DFT results

r²SCAN+rVV10 predicts that the etch step (*O)3Si(OH) + H3PO4(g) → (*O)2Si(OH)(OPO(OH)2) + *OH (H3PO4 breaking the Si-O back bond) on α-cristobalite SiO2(101) surface with 4.9 single silanols/nm² (supercell cross-section 1.63 nm²) (remark: so low a frequency is only rough) has a TS imag. freq. (lower limit) of 67 1/cm.